Computed values

LDA + Kubo-Greenwood on PBEsol geometries run on Al2La (space group Fd-3m), antisite disorder, long-range order parameter 0.01, where 1 is ordered and 0 random, atoms at rest, averaged over directions (remark: not checked against measurements; the lattice partly rebuilt itself on relaxing; a cell changed shape, which a film might not allow; not fully relaxed) finished: residual electrical resistivity = 150 μΩ·cm